Simulation summary

With PBEsol on r²SCAN geometries, we obtain for Mo migration by the vacancy mechanism in IrSi (Pnma) (on Ir's site, paired with a vacancy of Ir, axes b < a < c) (remark: the same calculation in r2SCAN missed its lab check; an upper bound) an extrinsic diffusion activation energy (fixed vacancy concentration) of 2.83 eV.